First-principles data

At the rev-vdW-DF2 level, Co(tmeda)(C2H4)Cl adsorbed on Al/Co-terminated CoAl(110) (tmeda: tetramethylethylenediamine) (remark: a pose with a barely broken bond is lower; some starts fell apart, so it may be short-lived) shows a d_min(Co–Al), adsorbate Co to surface Al of 2.38 angstrom, a shortest bond from adsorbate Co to surface Co of 2.66 angstrom, a d_min(C–Co), adsorbate C to surface Co of 2.04 angstrom, a d_min(C–Al), adsorbate C to surface Al of 2.23 angstrom, a d_min(H–Co), adsorbate H to surface Co of 1.78 angstrom and a d_min(N–Al), adsorbate N to surface Al of 2.34 angstrom.